intermetallic Ca3In2Al [P4/mmm, #123]
functional: r2SCAN
D_calc: 3.814 g/cm^3
average nearest-neighbor distance: 3.273 angstrom
lattice parameter a: 3.794 angstrom
c-axis length: 11.40 angstrom
⟨d⟩ from the In site to its 14 NNs: 3.524 angstrom

intermetallic TaWNi [Ima2, #46]
functional: r2SCAN
D_calc: 15.95 g/cm^3
average nearest-neighbor distance: 2.509 angstrom
lattice parameter a: 4.756 angstrom
cell length b: 6.091 angstrom
c-axis length: 6.088 angstrom
average distance d_avg from W to the 15 nearest atoms: 2.932 angstrom

intermetallic LaAg3Zn2 [P6/mmm, #191]
functional: r2SCAN
D_calc: 8.224 g/cm^3
average nearest-neighbor distance: 2.796 angstrom
lattice parameter a: 5.680 angstrom
c-axis length: 4.288 angstrom
⟨d⟩ from the Ag site to its 8 NNs: 2.769 angstrom

In5AlN4As2 [P3m1, #156]
functional: r2SCAN
D_calc: 6.062 g/cm^3
average nearest-neighbor distance: 2.178 angstrom
lattice parameter a: 3.718 angstrom
c-axis length: 18.46 angstrom
⟨d⟩ from the N site to its 4 NNs: 2.197 angstrom

BaNiZnBr6 [P312]
functional: r2SCAN
D_calc: 4.452 g/cm^3
average nearest-neighbor distance: 2.643 angstrom
lattice parameter a: 6.755 angstrom
c-axis length: 6.992 angstrom
⟨d⟩ from the Br site to its 2 NNs: 2.590 angstrom

CsCuS [P63/mmc]
functional: r2SCAN
D_calc: 4.973 g/cm^3
average nearest-neighbor distance: 2.740 angstrom
lattice parameter a: 4.015 angstrom
c-axis length: 10.93 angstrom
⟨d⟩ from the Cs site to its 12 NNs: 3.583 angstrom

lanthanum mononitride [P63/mmc, #194]
functional: r2SCAN
D_calc: 5.900 g/cm^3
average nearest-neighbor distance: 2.481 angstrom
lattice parameter a: 4.298 angstrom
c-axis length: 5.381 angstrom
⟨d⟩ from the La site to its 5 NNs: 2.565 angstrom
experiment: LaN (cubic, Fm-3m): density 6.85 g/cm³ (theoretical (fully dense) density)

Sr2Al3Zn [R-3m]
functional: r2SCAN
D_calc: 3.848 g/cm^3
average nearest-neighbor distance: 3.067 angstrom
lattice parameter a: 5.823 angstrom
c-axis length: 14.18 angstrom
⟨d⟩ from the Zn site to its 6 NNs: 2.900 angstrom

intermetallic YHfAg4 [Cmmm, #65]
functional: r2SCAN
D_calc: 9.813 g/cm^3
average nearest-neighbor distance: 2.931 angstrom
lattice parameter a: 5.129 angstrom
cell length b: 9.009 angstrom
c-axis length: 5.119 angstrom
⟨d⟩ from the Hf site to its 10 NNs: 2.975 angstrom

Cs2PbClI4Br [I4mm, #107]
functional: r2SCAN
D_calc: 4.665 g/cm^3
average nearest-neighbor distance: 3.117 angstrom
lattice parameter a: 8.197 angstrom
c-axis length: 11.61 angstrom
average Br nearest-neighbor distance: 2.789 angstrom
average I nearest-neighbor distance: 2.959 angstrom

In4PAs2Sb [I-4, #82]
functional: r2SCAN
D_calc: 5.392 g/cm^3
average nearest-neighbor distance: 2.631 angstrom
lattice parameter a: 6.170 angstrom
c-axis length: 12.33 angstrom
⟨d⟩ from the In site to its 4 NNs: 2.673 angstrom

HgPbS [Pmn21]
functional: PBEsol
D_calc: 8.486 g/cm^3
average nearest-neighbor distance: 2.782 angstrom
lattice parameter a: 4.078 angstrom
cell length b: 7.303 angstrom
c-axis length: 5.781 angstrom
⟨d⟩ from the Pb site to its 3 NNs: 2.795 angstrom

Hf4ZnO2S [P-6m2, #187]
functional: r2SCAN
D_calc: 11.83 g/cm^3
average nearest-neighbor distance: 2.422 angstrom
lattice parameter a: 3.127 angstrom
c-axis length: 13.97 angstrom
⟨d⟩ from the O site to its 6 NNs: 2.325 angstrom

AgSn2P3 [Cc]
functional: PBEsol
D_calc: 4.996 g/cm^3
average nearest-neighbor distance: 2.459 angstrom
lattice parameter a: 7.069 angstrom
cell length b: 12.30 angstrom
c-axis length: 7.091 angstrom
angle β between the conventional lattice vectors a and c: 109.1 °

lanthanum palladium germanide LaPdGe [P63/mmc, #194]
functional: r2SCAN
D_calc: 7.601 g/cm^3
average nearest-neighbor distance: 2.766 angstrom
lattice parameter a: 4.340 angstrom
c-axis length: 8.517 angstrom
⟨d⟩ from the Pd site to its 3 NNs: 2.506 angstrom

ordered Al0.2Ga0.8As [R3m, #160]
functional: r2SCAN
D_calc: 4.961 g/cm^3
average nearest-neighbor distance: 2.454 angstrom
lattice parameter a: 4.009 angstrom
c-axis length: 49.09 angstrom
⟨d⟩ from the Al site to its 4 NNs: 2.454 angstrom

LaTi2Ni [P4/mmm]
functional: r2SCAN
D_calc: 6.472 g/cm^3
average nearest-neighbor distance: 2.741 angstrom
lattice parameter a: 3.151 angstrom
c-axis length: 7.582 angstrom
⟨d⟩ from the Ti site to its 5 NNs: 2.623 angstrom

AlInTeS5 [P1]
functional: PBEsol
D_calc: 3.533 g/cm^3
average nearest-neighbor distance: 2.329 angstrom
lattice parameter a: 6.377 angstrom
cell length b: 6.441 angstrom
c-axis length: 6.475 angstrom
⟨d⟩ from the Al site to its 4 NNs: 2.310 angstrom

intermetallic MgPd2Ag [Fm-3m, #225]
functional: r2SCAN
D_calc: 9.043 g/cm^3
average nearest-neighbor distance: 2.740 angstrom
lattice parameter a: 6.328 angstrom
⟨d⟩ from the Ag site to its 8 NNs: 2.740 angstrom

Zn5SnSi [P4/mmm]
functional: r2SCAN
D_calc: 6.470 g/cm^3
average nearest-neighbor distance: 2.635 angstrom
lattice parameter a: 4.031 angstrom
c-axis length: 7.480 angstrom
average first-shell bond length around the Zn site: 2.777 angstrom

intermetallic MoAl3Cu2 [P4/mmm, #123]
functional: r2SCAN
D_calc: 6.124 g/cm^3
average nearest-neighbor distance: 2.623 angstrom
lattice parameter a: 2.734 angstrom
c-axis length: 11.03 angstrom
⟨d⟩ from the Al site to its 12 NNs: 2.691 angstrom

In3Ga3As4P2 [P3m1, #156]
functional: r2SCAN
D_calc: 5.127 g/cm^3
average nearest-neighbor distance: 2.484 angstrom
lattice parameter a: 4.112 angstrom
c-axis length: 20.25 angstrom
⟨d⟩ from the P site to its 4 NNs: 2.494 angstrom

intermetallic TiMn2Ga [Fm-3m, #225]
functional: r2SCAN
remark: doubtful
D_calc: 6.630 g/cm^3
average nearest-neighbor distance: 2.645 angstrom
lattice parameter a: 6.108 angstrom
⟨d⟩ from the Ti site to its 8 NNs: 2.645 angstrom

magnesium boronitride [P4/mmm, #123], started as Pmmm
functional: r2SCAN
D_calc: 2.798 g/cm^3
average nearest-neighbor distance: 1.751 angstrom
lattice parameter a: 3.085 angstrom
c-axis length: 7.842 angstrom
shortest interatomic distance involving Mg: 2.017 angstrom
experiment: Mg3BN3 (tetragonal, high-pressure phase): density 2.8 g/cm³ (calculated from lattice parameters)

potassium lithium antimonide K2LiSb [R3m, #160]
functional: r2SCAN
D_calc: 2.561 g/cm^3
average nearest-neighbor distance: 3.263 angstrom
lattice parameter a: 5.225 angstrom
⟨d⟩ from the Sb site to its 3 NNs: 3.019 angstrom

Pb2Si3C3 [Pm, #6]
functional: r2SCAN
D_calc: 6.750 g/cm^3
average nearest-neighbor distance: 1.956 angstrom
lattice parameter a: 4.504 angstrom
cell length b: 3.132 angstrom
c-axis length: 9.579 angstrom
angle β between the conventional lattice vectors a and c: 103.3 °

intermetallic V4WRu [P4/mmm, #123]
functional: r2SCAN
D_calc: 9.935 g/cm^3
average nearest-neighbor distance: 2.598 angstrom
lattice parameter a: 3.000 angstrom
c-axis length: 9.077 angstrom
⟨d⟩ from the V site to its 14 NNs: 2.777 angstrom

intermetallic Zr3V3Au2 [R32, #155]
functional: r2SCAN
remark: doubtful: two programs disagree under PBEsol
D_calc: 9.685 g/cm^3

normal spinel dimagnesium titanate [Fd-3m, #227]
functional: r2SCAN
D_calc: 3.633 g/cm^3
average nearest-neighbor distance: 1.910 angstrom
lattice parameter a: 8.372 angstrom
average distance d_avg from Ti to the 4 nearest atoms: 1.844 angstrom
experiment: density 3.52 g/cm³ (single crystal, synthetic octahedral crystals, specific gravity), a = 8.442 Å (qandilite, powder, 298 K, XRD Rietveld)

scandium aluminum gallium nitride ScAl2GaN4 [Pmm2, #25]
functional: r2SCAN
D_calc: 4.020 g/cm^3
average nearest-neighbor distance: 1.933 angstrom
lattice parameter a: 3.195 angstrom
cell length b: 6.406 angstrom
c-axis length: 4.535 angstrom
⟨d⟩ from the Sc site to its 4 NNs: 2.070 angstrom

titanium niobium carbide TiNb5C3 [P31m, #157]
functional: r2SCAN
D_calc: 7.271 g/cm^3
average nearest-neighbor distance: 2.178 angstrom
lattice parameter a: 5.398 angstrom
c-axis length: 4.964 angstrom
average distance d_avg from Nb to the 3 nearest atoms: 2.190 angstrom
average distance d_avg from Ti to the 3 nearest atoms: 2.166 angstrom

scandium titanium vanadium phosphide ScTiV2P2 [I4mm, #107]
functional: r2SCAN
D_calc: 4.921 g/cm^3
average nearest-neighbor distance: 2.536 angstrom
lattice parameter a: 3.570 angstrom
c-axis length: 13.59 angstrom
⟨d⟩ from the Ti site to its 13 NNs: 2.902 angstrom